Computed values

Within r2SCAN on HSE06 geometries, Co on Sn's site in rutile SnO2 (space group P42/mnm) (charge +1, spin 1, about C2v symmetry, nucleus: Co with 6 O at 1.81 to 1.99 Å, part of the defect and with the most spin) (remark: not checked against measurements; the ground state is unsure) is found to have a ⁵⁹Co NQCC of -111 MHz.
Co_Zr in baddeleyite (ZrO2) (charge +1, spin 2, about C1 symmetry, nucleus: Co with 6 O at 1.73 to 2.19 Å, part of the defect and with the most spin) was studied in DFT-HSE06 (remark: not checked against measurements; a lower, rearranged state exists; the ground state is unsure), where its ⁵⁹Co NQCC equals 144 MHz and its quadrupole asymmetry parameter equals 0.53.